We ran transition-state theory on RPBE//r2SCAN+rVV10 on the reaction O-MoCl4* + H2O + H2O → O-MoCl3(OH)* + HCl + H2O (co-reactant's ligand exchange; following O-H* + MoCl5 → O-MoCl4* + HCl; the grafted Mo is bonded to one O of the surface) on hydroxylated α-cristobalite SiO2(101) with 4.9 single silanols per nm² (1.63 nm² cell) (remark: r2SCAN+rVV10 missed its lab check on barriers; the products lie above the transition state; the saddle may be that of another motion) and found that its lg(k/s⁻¹), intermediate → TS, at 100 °C is 4.3, its lg(k/s⁻¹), intermediate → TS, at 200 °C is 6.5, its lg(k/s⁻¹), intermediate → TS, at 300 °C is 7.9 and its lg(k/s⁻¹), intermediate → TS, at 400 °C is 8.9. When the reaction Si2H6(g) + H* → SiH3* + SiH4(g) (exchange with a surface group; the molecule's Si atom gives one of its own H atoms to the leaving group, and takes the surface's) at a surface Si atom on Si(001)-(2×1):H at an in-plane strain of +3.0% (2.51 nm² cell) is calculated with transition-state theory on rev-vdW-DF2//r2SCAN+rVV10 (remark: not checked against measurements), the log10 of the rate constant in s⁻¹ from the adsorbed state at 800 °C is 4.8 and the log10 of the rate constant in s⁻¹ from the adsorbed state at 1000 °C is 6.0. When the reaction GeH3* + H* → GeH2* + H2(g) (elimination from an adsorbed fragment; the group's H leaves with the other site's H) at the two atoms of one dimer (Ge-GeH3 and Ge-H) on otherwise H-covered Si(001)-2×1 (2.36 nm² cell) is calculated with transition-state theory on rev-vdW-DF2//r2SCAN+rVV10 (remark: not checked against measurements; may be too high, as the path was followed without spin), the log₁₀ of the first-order rate constant for barrier crossing at 400 °C, in s⁻¹ is 1.0, the log₁₀ of the first-order rate constant for barrier crossing at 600 °C, in s⁻¹ is 4.1, the log₁₀ of the first-order rate constant for barrier crossing at 800 °C, in s⁻¹ is 6.0 and the log₁₀ of the first-order rate constant for barrier crossing at 1000 °C, in s⁻¹ is 7.4. When the reaction Ta(NMe2)5 → Ta(NMe2)4* + NMe2* (dissociative adsorption) on bare amorphous InGaZnO4 (1.16 nm² cell) is calculated with transition-state theory on HSE06-D3(BJ)//r2SCAN+rVV10 (remark: r2SCAN+rVV10 missed its lab check on barriers; one patch of a glass that a learned potential made; other bonds change too), the log10 of the rate constant in s⁻¹ from the adsorbed state at 100 °C is 2.9, the log10 of the rate constant in s⁻¹ from the adsorbed state at 200 °C is 4.9, the log10 of the rate constant in s⁻¹ from the adsorbed state at 300 °C is 6.2 and the log10 of the rate constant in s⁻¹ from the adsorbed state at 400 °C is 7.1.